InVO2Se2 (space group P-6m2)
functional: PBE+D3(BJ)
density of states within about 0.2 eV of the Fermi level: 0.444 states/eV per atom
spin polarisation near the Fermi level: -42.75 %
largest spin moment on one atom: 0.452 μB